Calculated properties

crystal  symmetry  case  functional  remark  low-frequency dielectric constant  expt.
CdBeSe2  Cm  -2.25% (010) biaxial strain, out-of-plane dimension fixed  DFT (PBEsol)  -  9.7  -
BiScS3  R3c  -  r2SCAN meta-GGA  -  39.4  -
TeSeO6  R32  2/2 superlattice  DFT (PBEsol)  doubtful  20.6  -
Be6S5O  P31m  -  r2SCAN+D3(BJ)  -  7.6  -
ZrNaAsO5  C2/c  -  r2SCAN meta-GGA  -  17.5  -
Ca2SrBaP2O  I4mm  -  DFT (PBEsol)  doubtful  24.4  -
Sn3Mg4GeN8  P1  -  DFT (PBEsol)  -  10.1  -
CdZnBe2Te4  Pm  -  r2SCAN+D3(BJ)-ATM  -  9.6  -
SnAl2Se  I-42d  -  r2SCAN meta-GGA  -  14.0  -
Li2LaYTe4  P2/m  -  r2SCAN meta-GGA  -  22.8  -
Lu2C3N6  R32  (10-10)-plane biaxial strain: +0.75%  DFT (PBEsol)  -  9.0  -
TiLa2MgO6  R-3  -  DFT (PBEsol)  -  56.6  La(Mg0.5Ti0.5)O3 (alloy, cubic): static permittivity 26.5
orthorhombic ZnGeN2  Pna2_1  -  r2SCAN meta-GGA  -  10.0  -
Ga4AlN3O3  Pmm2  -  r2SCAN meta-GGA  -  8.7  -
Au2BaO4  I4_1/a  uniaxially strained by +1.2% along [001]  r2SCAN+D3(BJ)-ATM  -  10.1  -
Sc7YSr4O16  Pm  at 8 gigapascals  DFT (PBEsol)  -  17.4  -
Zr2TiBa3O9  P-3m1  -  DFT (PBEsol)  -  96.5  -
InIrTaLi  F-43m  -  DFT (PBEsol)  -  33.4  -
B2PAs  P-4m2  -  DFT (PBEsol)  doubtful  9.8  -
AlScCuAgS4  I-4  -  r2SCAN meta-GGA  -  9.1  -
GaIn3S2Te4  P1  -  r2SCAN meta-GGA  -  11.8  -
Sr5Se4Te  Immm  uniaxially strained by +1.2% along [001]  DFT (PBEsol)  -  12.0  -
MoYN3  P2_1/m  -  DFT (PBEsol)  doubtful  21.1  -
Zn3CdS4  P-43m  -  DFT (PBEsol)  -  9.3  -